Calculated properties

* hexagonal palladium silicide [P-62m], B trapped at a vacancy of Si, energetically most favorable Si site, B adjacent to 9 Pd: PBEsol on rescaled r²SCAN geometries (remark: not checked against measurements; includes the vacancy's move to another kind of site) binding energy of interstitial boron to the vacancy excluding ZPE (positive for attraction) 2.16 eV, trapping energy of interstitial boron at the vacancy (positive if trapping is favourable, including r2SCAN zero-point energy) 2.19 eV
* Cl_1 on monolayer WS2: HSE06+D3(BJ)//r²SCAN+rVV10 (remark: not checked against measurements) adsorption energy relative to the free atom (negative = bound) -0.777 eV
* 4H-silicon carbide, Si_C-O_i, 4H polytype, charge +1, spin 1/2, on the quasi-cubic site of C, about C1 symmetry, nucleus: Si with 1 O at 1.63 Å and 3 Si at 2.12 to 2.28 Å, part of the defect and with the most spin: HSE06 (remark: this charge is never the stable one; the isotropic part lacks core polarization) ²⁹Si isotropic hyperfine coupling constant -59.5 MHz, ²⁹Si anisotropic hyperfine parameter b (with A∥ = a + 2b) -54.5 MHz
* amorphous phase of In-Ga-Zn-O with 1:4:1 cation stoichiometry, Ga atom (neighbours O at 1.87, 1.88 and 1.90 Å; H at 1.55 Å; nearest metal Zn at 2.83 Å; 1.55 Å from the defect) at an O vacancy holding two H (charge 0; as two H on metals; the missing O was bonded to 3 Ga; nearest metals Ga at 2.1 Å, Ga at 2.3 Å, Ga at 2.9 Å, Zn at 3.0 Å and Ga at 3.2 Å): r²SCAN (remark: not checked against measurements; a learned potential made the glass; includes a lasting rearrangement of the glass; with the core hole its sign may differ) initial-state Ga 1s binding energy relative to the average for gallium in the defect-free film 0.00 eV, defect-induced initial-state shift in the Ga 1s binding energy of the same atom -0.14 eV
* polar orthorhombic (Pca21) HfO2 with Sr on 3.12% of the cation sites and W on 3.12% of the cation sites, zero stress, one Hf30SrWO64 special quasirandom structure (SQS): HSE06 (remark: not checked against measurements) cell parameter a 5.265 Å, lattice parameter b 5.048 Å, c 5.079 Å
* α-cristobalite SiO2(101) with 4.9 single silanols per nm², band of the bend of OH bonded to Si (one mode per cell) at the reacting site after the step O-HfCl3* + MeOH → O-HfCl2(OMe)* + HCl (earlier: HfCl4 binds at O-H and loses Cl as HCl), 1.6 nm² cell: PBEsol (remark: such values missed their lab check in r2SCAN+rVV10; the product may have lower forms) wave number (harmonic) 1053 cm⁻¹
* silicon, C_Si-Co_i, most stable geometry for each charge state: r²SCAN lowest principal value of the force dipole tensor at defect charge q = 0 (positive when it dilates the crystal) -18.7 eV, P2 (q = 0), elastic dipole tensor eigenvalue with P1 ≤ P2 ≤ P3 (positive for expansion) -15.3 eV, P1 in the 0 charge state (elastic dipole principal values ordered P1 ≥ P2 ≥ P3, positive for dilatation of the crystal) -10.2 eV
* gallium(III) phosphide, Cd_Ga-O_P, charge -1, spin 1/2, about C3v symmetry, nucleus: Ga with 4 P at 2.36 to 2.37 Å, 3.99 Å from the atom with the most spin, mean of 3 alike: DD-PBE0 on HSE06 geometries (remark: this charge is never the stable one; probably depends on the cell's size; rough, as it's sensitive to the k-mesh; the isotropic part lacks core polarization) isotropic hf interaction constant a of ⁶⁹Ga 32.0 MHz, anisotropic part (A∥ − a_iso)/2 of the ⁶⁹Ga hyperfine interaction 1.40 MHz
* (Mg, Ge) co-doped layered hexagonal AlN with 16.7% Mg and 16.7% Ge on the cation sites, layers held flat, zero stress, one Al32Mg8Ge8N48 special quasirandom structure (SQS): r²SCAN (remark: not checked against measurements) cell parameter a 3.334 Å, c 4.231 Å
* amorphous phase of In-Ga-Zn-O with 3:2:1 cation stoichiometry, O atom (bonded to 1 In, 1 Ga and 2 Zn; 3.35 Å from the defect) at interstitial H (charge -1; as H on metal; nearest metals Zn at 1.7 Å, In at 2.0 Å, Ga at 3.0 Å, In at 3.3 Å and Zn at 3.4 Å): LAK on r²SCAN geometries (remark: such values missed their lab check; a learned potential made the glass; usually not the lowest form at this charge; includes a lasting rearrangement of the glass) C_Q(¹⁷O) -1.84 MHz
* titanium mononitride [Fm-3m], ordered alloy with Cu on 1 of 8 Ti sites, cell formula Ti7CuN8, SG R3m, charge 0: PBEsol average lattice parameter a referred to the host unit cell 4.214 Å, mean angle between the b and c axes of the host cell 90.07 degrees, mean cell angle β of the host's cell 90.07 degrees, mean host-cell angle γ 89.93 degrees
* thermal-mode ALD of NiAl, step 1 NiCl2, step 2 Al(CH3)3, step 3 H2, on the Al-terminated NiAl(100) growth surface, doses: 10 Pa for 2 s then 100 Pa for 10 s then 100 Pa for 10 s, with 5 s purges: a mean-field microkinetic model on RPBE//rev-vdW-DF2 (worse than guessing on published processes) (remark: this model missed its lab check; growth may be false or begin too cold, as the functionals may put it too far downhill; growth from the precursor alone may be false; saturation is unsure, as dense layers rebuild the surface; self-limited growth, with solid C favoured) net per-cycle Al growth at 200 °C 0.91 atoms/nm², net per-cycle Ni growth at 200 °C 1.3 atoms/nm²